r²SCAN+rVV10 predicts that a freestanding (201)-oriented antipolar Pbca HfO2 thin film with a thickness of 12 cation layers (indices in the a, b, c = 10.0, 5.2, 5.0 Å setting, adsorbate-free) (remark: not checked against measurements) has a mean d(M–O_2c) at the surface of 2.05 Å, an average Bader charge of 2-fold coordinated surface O of -1.32 e, a mean d(M–O_3c) at the surface of 2.12 Å and an average Bader charge of 3-fold coordinated surface O of -1.31 e.
r²SCAN+rVV10 gives a freestanding Hf0.5Zr0.5O2 membrane with (001) faces and 6 cation layers, derived from the polar oIII polymorph (Pca2_1) (polar axis c, Hf and Zr in alternate planes, at +1.5% biaxial strain, with 1 × (OH⁻ added on the positive face and H⁺ added on the negative face) per 27 Å² cell) (remark: not checked against measurements) an average M–O_2c bond length on the positive polar face of 2.00 Å, an average Bader charge of 2-fold coordinated O on the positive polar surface of -1.29 e, an average M–O_4c bond length on the positive polar face of 2.23 Å, an average Bader charge of 4-fold coordinated O on the positive polar surface of -1.37 e, a ⟨d(M–OH)⟩ for μ_2-OH on the P+ face of 2.27 Å and an average net Bader charge of 2-fold cation-coordinated OH at the positive polar surface of -0.71 e.
r²SCAN+rVV10 gives a freestanding ZrO2 membrane with (101) faces and 8 cation layers, derived from the polar oIII polymorph (Pca2_1) (c as the polar axis, uptake of 2 H2O per surface in a 37 Å² cell) (remark: not checked against measurements; it may have no barrier to the lower form; only metastable) a mean bond distance from O to its 2 nearest-neighbor cations at the surface the polarization points away from of 1.96 Å, a mean QTAIM charge of O coordinated by 2 cations at the negative-polarization surface of -1.23 e, a mean bond distance from O to its 3 nearest-neighbor cations at the surface the polarization points away from of 2.12 Å, a mean QTAIM charge of O coordinated by 3 cations at the negative-polarization surface of -1.32 e, an average bond length of OH coordinated to 1 cation on the negatively polarized surface of 2.05 Å and an average Bader charge of OH coordinated to 1 cation on the negatively polarized surface of -0.68 e.
r²SCAN+rVV10 predicts that a free-standing (001) film of 16 cation layers cut from rutile (P42/mnm) GeO2 (bare) (remark: not checked against measurements) has a mean d(M–O_2c) at the surface of 1.88 Å and an average Bader charge of 2-fold coordinated surface O of -1.17 e.